First-principles data

At the r²SCAN level, NiSi (nickel monosilicide) (Pnma) (structure type MnP, b < a < c, shear plane (010), shear direction [100], all other σij = 0) shows a volumetric strain at a shear strain of 1.4% of 0.0 %, a volumetric strain at a shear strain of 3.5% of 0.1 %, a volumetric strain at a shear strain of 7% of 0.4 %, a volumetric strain at a shear strain of 10.5% of 0.9 %, a volumetric strain at a shear strain of 14% of 1.5 % and a volumetric strain at a shear strain of 15.2% of 1.6 %.
At the r2SCAN+rVV10//rev-vdW-DF2 level, C2H4 adsorbed on Al/Ni-terminated NiAl(110) precovered with 6.4 Al(CH3) per nm² (0.94 nm² cell) (remark: the same calculation in rev-vdW-DF2 missed its lab check on clean surfaces) shows a ΔE_ads (negative for stable adsorption) of -0.16 eV.
According to HSE06 on r2SCAN geometries, an O atom (bonded to 4 Zn at 1.94 to 1.99 Å) in amorphous 1:3:6 indium-gallium-zinc oxide (quenched, defect-free, sample ID 2) (remark: such values missed their lab check; a learned potential made the glass) has a ¹⁷O C_Q of 1.39 MHz.
At the LAK level, MoTe2 (P21/m) (r2SCAN structure, axes b < a < c) (remark: without dispersion, so weakly bound layers or chains may lie too far apart; its Fermi surface is small, so slight doping could change this greatly) shows a ρλ (constant λ, from direction-averaged σ) of 154 ×10⁻¹⁶ Ω m².
According to harmonic transition-state theory on r2SCAN+rVV10//rev-vdW-DF2, the CH₃ + O → CH₂ + OH reaction with all species adsorbed on Mo(111) (remark: the same calculation in rev-vdW-DF2 missed its lab check on barriers) has a log₁₀(k1/s⁻¹), forward step, per site with θ = 1 for each adsorbed reactant, T = 200 °C of 1.9, a log₁₀(k1/s⁻¹), forward step, per site with θ = 1 for each adsorbed reactant, T = 300 °C of 3.8, a log₁₀(k1/s⁻¹), forward step, per site with θ = 1 for each adsorbed reactant, T = 400 °C of 5.1 and a log10 of the reverse rate coefficient in s⁻¹ per surface site at 300 °C, for unit coverages of the reacting species of 8.3.
At the r2SCAN on HSE06 geometries level, a carbon monovacancy (VC) in 4H-silicon carbide (4H polytype, charge -1, spin 1/2, on the quasi-cubic site of C, about Cs symmetry, nucleus: Si with 3 C at 1.88 to 1.93 Å, with the most spin, mean of 2 alike) (remark: the isotropic part lacks core polarization) shows a ²⁹Si a_iso of -306 MHz and a ²⁹Si dipolar hyperfine coupling T (A∥ = a_iso + 2T) of -28.4 MHz.
According to ωB97M-V//ωB97X-D3(BJ), the gas-phase dissociation SnMe3(O2CH)⁻ (rearranged) → SnMe3 + O2CH⁻ (remark: not checked against measurements) has a D(0 K) of 0.88 eV.
At the PBE0-D3(BJ) level, the gas-phase reaction W2Cl10 → 2 WCl5 (remark: not checked against measurements; spin-orbit coupling is treated only roughly; a ground state's spin is unsure) shows a ΔH_298 of dissociation of 71.9 kJ mol⁻¹ and a molar reaction entropy at 298 K, 1 bar of 199 J/(mol K).
According to r²SCAN, N on O's site in amorphous In-Ga-Zn oxide (In:Ga:Zn = 1:1:2) (charge -1, as a nitride ion, with N bonded to Ga at 1.86 Å, Ga at 1.92 Å, Zn at 1.93 Å, Zn at 2.03 Å) (remark: a learned potential made the glass) has a highest harmonic vibrational frequency of the defect atoms (host fixed) of 713 1/cm and a QTAIM charge of that N atom of -1.58 e.
According to HSE06, O_i in a-InGaZnO₄ (quench rate 3 K/ps) (at a site where it rests at charge 0 as a peroxide ion, with O bonded to Ga at 1.98 Å, In at 2.39 Å, In at 2.48 Å, and O bonded to Zn at 2.09 Å, Zn at 2.12 Å, Ga at 2.13 Å) (remark: a learned potential made the glass; not checked against measurements, and a related check on crystals missed; a single hole may be bound too weakly; one site in one model) has an E_CBM - E(0/−1) of 0.29 eV and an E(0/−1) - E_VBM of 2.36 eV.
According to r2SCAN+rVV10, the band of the bend of OH bonded to Si (mixed with the Si-O stretch of OH bonded to Si; motion of the slab's own bonds; the 4th highest in wavenumber of 4 such; 3 modes per cell) on amorphous SiO₂ with 4.1 OH/nm² (1.5 nm² supercell) (remark: such values missed their lab check in r2SCAN+rVV10; one small patch, and a learned potential made the glass; less sure, as it couples to atoms that were held) has a position of the band's lowest-lying mode in the harmonic approximation of 838 1/cm, a harmonic wavenumber of the highest mode in the band of 894 1/cm, a harmonic vibrational wavenumber for light polarised along the surface normal of 871 1/cm and a harmonic wavenumber ν̃ probed by an in-plane electric field of 854 1/cm.
According to PBEsol on rescaled r2SCAN geometries, a free-standing (112) slab, 1.13 nm thick, of NbAs (niobium arsenide) (I4₁md) (asymmetric slab of 10 atomic layers, Nb-terminated top surface, T = 300 K, transport along [111̄]) (remark: not checked against measurements; functionals differ widely on its moments) has a conductance per unit width in the ballistic limit of 2.82 G₀/nm, an area-normalized ballistic conductance of 0.195 ×10¹⁵ S/m², a conductance per unit cross section relative to bulk in the ballistic limit of 5.98, a σ/σ_bulk (same constant τ) of 2.95 and a relative contribution of the majority spin channel to the total ballistic conductance of 44 %.
According to RPBE on r2SCAN geometries, manganese in an interstitial position (Mnᵢ) in TiC (titanium carbide) (Fm3̄m) (remark: not checked against measurements) has a Mn defect formation energy (reference: elemental bulk Mn) of 5.96 eV.
At the r2SCAN+rVV10 level, antipolar HfO₂ (orthorhombic, Pbca, No. 61) with site occupancies of 3.12% V (cation) and 1.56% N (anion) (fully relaxed, single Hf₃₁VO₆₃N SQS) (remark: not checked against measurements) shows a calculated Eg (counting any defect levels) of 2.59 eV.
At the ωB97M-V//ωB97X-D3(BJ) level, the gas-phase dissociative ionization e⁻ + Ta(SiH3)F4 → Ta(SiH3)F3 + F⁺ + 2 e⁻ (remark: not checked against measurements) shows a thermodynamic threshold energy at 0 K of 23.38 eV.
At the HSE06 level, a freestanding single layer of puckered SnSe missing two neighboring selenium atoms from one plane (remark: such sites, shapes and spins missed their lab check) shows a net spin magnetic moment (q = +2) of 0.0 μB, a net spin magnetic moment (q = +1) of 1 μB, a net spin magnetic moment (q = 0) of 0.0 μB, a net spin magnetic moment (q = -1) of 1 μB and a net spin magnetic moment (q = -2) of 0.0 μB.
At the scalar-relativistic r2SCAN level, an isolated pair of neutral Co and Pt atoms (lowest electronic state found, the interaction energy over the bare nuclei's repulsion) (remark: not checked against measurements; r2SCAN's free Co atom has a configuration that isn't the lowest in CCSD(T); lacks spin-orbit coupling, which matters here) shows a φ(r = 1 Å) of 0.00486, a φ(r = 1.1 Å) of 0.00324, a φ(r = 1.2 Å) of 0.00214, a φ(r = 1.3 Å) of 0.00138, a φ(r = 1.4 Å) of 0.000859 and a φ(r = 1.5 Å) of 0.000498.
According to r2SCAN+rVV10, a free-standing (112) film of 16 cation layers cut from tetragonal (P42/nmc) Hf0.5Zr0.5O2 (indexed on a 3.6 × 3.6 × 5.2 Å cell, Hf and Zr in alternate planes, bare) (remark: not checked against measurements) has an energy of the uncleaved crystal above the bulk monoclinic phase (space group P21/c) of 94.9 meV per cation.
According to rev-vdW-DF2, the dissociation of adsorbed CH₃CH₂CH₂CH₂ into adsorbed CH₃CH₂CH₂CH and H on Ru(101̄1) has a transition-state C–H bond length for the bond being broken of 1.58 angstrom, an imaginary frequency of the transition state (magnitude, rigid slab) of 824 1/cm, a q_ads(TS), net Bader charge of -0.35 e and a change in forward activation energy on including zero-point energy of -0.11 eV.
At the r2SCAN+rVV10 level, polar orthorhombic (Pca21) HfO2 with Al on 3.12% of the cation sites and F on 1.56% of the anion sites (stress-free, one quasi-random Hf31AlO63F cell) shows an average low-frequency dielectric constant at constant strain of 20.8, a static relative permittivity εr along the long axis a at constant strain of 18.3, a strain-clamped static dielectric constant εbb of 22.5 and a static k value along the polar c axis at fixed strain of 21.7.
According to r²SCAN, a Mo atom (bonded to 1 O at 2.27 Å, 8 Mo at 2.61 to 3.21 Å and 1 Al at 2.78 Å; in the electrode's outer plane) in a stack of metal-insulator-metal structure with Mo(110) electrodes and an amorphous Al₂O₃ dielectric (remark: one small model of the interface; the stack has a lower, rebuilt form) has a ground-state QTAIM charge of Mo of 0.06 e.
At the r2SCAN + SOC level, Li₂AgSn (Fm3̄m) (after r2SCAN structural relaxation) (remark: the lattice has imaginary phonons at 295 K in one or more functionals) shows a product of bulk resistivity and electron mean free path, ρ₀λ, for constant mean free path of 10.7 ×10⁻¹⁶ Ω m².
According to ωB97M-V//ωB97X-D3(BJ), gaseous Ir(acac)(C4H6) (name: (acetylacetonato)(butadiene)iridium) has a ΔE_relax (cation, neutral geometry → cation geometry) of -0.19 eV.
At the r2SCAN-D4//ωB97X-D3(BJ) level, the gas-phase reaction HN(CH3)2 + SiF(OSiH3)3 → HF + Si(OSiH3)3(N(CH3)2) (second reactant: a molecular model of a fluoride; surface modeled: silica) (remark: not checked against measurements; the saddle lies below the separated products) shows an enthalpy barrier at 298 K with respect to the free reactants on the singlet potential energy surface of 50.1 kJ mol⁻¹.
According to r²SCAN, interstitial O in Al2Ti (Cmmm) (with the a axis shorter than b) (remark: not checked against measurements) has a ΔEf relative to the most stable O site (Al-rich limit set by E_f = 0 for a native defect) of 0.00 eV, a ΔEf relative to the most stable O site (Ti-rich limit set by E_f = 0 for a native defect) of 0.00 eV and a formation energy relative to the most stable O site, at the midpoint of the chemical potential range of 0.00 eV.
At the r2SCAN with HSE06 band edges level, a hafnium dopant on an aluminum site (HfAl) in Al₇BN₈ (Cm) (chemically ordered alloy, 4b site, 4 N neighbors, mean bond length 1.90 Å) (remark: a lower state may be missing; such peaks were too low in GaN; this method missed its lab check on levels) shows a PL band maximum ħω_max for radiative capture of a VBM hole in charge state 0 of 2.66 eV.
According to LAK on r2SCAN geometries, a Zn atom (bonded to 5 O; 3.72 Å from the defect) at an O vacancy holding one H (charge +1; as H on metal; the missing O was bonded to 2 In and 2 Zn; nearest metals In at 1.9 Å, Zn at 1.9 Å, In at 2.4 Å, Zn at 2.4 Å and Zn at 3.7 Å) in amorphous 2:1:3 indium-gallium-zinc oxide (remark: such values missed their lab check; a learned potential made the glass) has a ⁶⁷Zn C_Q of 15.9 MHz.
According to r²SCAN, the Mo-S pair (Mo on Cu's site and S on Cu's site) in Cu (Fm-3m) (108-site supercell, 4.53 Å apart, on lattice sites 4.37 Å apart, sharing 2 host neighbours) (remark: this method missed its lab check on indium's pairs in Cu and Ag; the interaction reaches far, so further shells and periodic images may matter) has a binding energy (positive for attraction) of 0.087 eV.
According to r2SCAN+rVV10//rev-vdW-DF2, the reaction Rh(cod)* + O* → Rh* + cyclo[CH(O)CH2CH2CHCHCH2CH2CH]* on Rh(111) (cod: 1,5-cyclooctadiene) (remark: the same calculation in rev-vdW-DF2 missed its lab check; a much lower path may exist; only an estimate, as no saddle converged; the slab's lower magnetic state isn't used) has a transition-state energy relative to the separately adsorbed reactants of 2.51 eV.
According to r2SCAN+rVV10, the reaction Zn* + 2 F* + HNMe2(g) → Zn vacancy + ZnF(NMe2)(g) + HF(g) at a top Zn atom (originally bonded to 5 F) on ZnF2(110) (1.65 nm² cell) (remark: this method missed its lab check on which materials etch) has an overall reaction energy per removed atom of 4.60 eV.
According to transition-state theory on optB88-vdW//r2SCAN+rVV10, the reaction SiH3(nBu) → SiH2(nBu)* + H* (SiH3(nBu) = butylsilane) on clean (100)-oriented TiN surface (A = 1.16 nm², P = 10 Pa) (remark: r2SCAN+rVV10 missed its lab check on sticking probabilities; assumes that the H is carried off) has a base-10 logarithm of the per-site net rate in s⁻¹ at 150 °C, assuming no competing reactions of 0.4, a base-10 logarithm of the per-site net rate in s⁻¹ at 250 °C, assuming no competing reactions of 0.1, a base-10 logarithm of the per-site net rate in s⁻¹ at 350 °C, assuming no competing reactions of 0.0 and a base-10 logarithm of the per-site net rate in s⁻¹ at 450 °C, assuming no competing reactions of -0.1.
According to PBE0-D3(BJ)/SMD//B3LYP-D4 with no outer waters, the aqueous conversion of [Sn(C6H5N3)(OH)(H2O)2]⁺ (distorted seesaw, singlet, ligand bound by 1 ring N, protonated at ring N) to [Sn(C6H5N3)(OH)(H2O)]⁺ (trigonal pyramidal, singlet, ligand bound by 1 ring N, protonated at ring N) (balanced by liquid water; ligand, in any protonation state: benzotriazole) (remark: not checked against measurements) has a ΔG° at 25 °C of -10.4 kJ mol⁻¹.